Calculated properties

| formula | system | theory | remark | vertical absorption energy for exciting a valence band electron to the defect at charge +6 [eV] |
|---|---|---|---|---|
| monoclinic hafnium(IV) oxide | Se<sub>O</sub>, O site type: 4 × Hf at mean 2.20 Å, spin polarization 0 μB at q = +6 and 1 μB at q = +5, metastable minimum used for q = +6 | HISS | it has rearranged away from the named sites; one charge is never the lowest (negative U); an unsure charge correction; the host also self-traps holes; such values missed their lab check | 4.51 |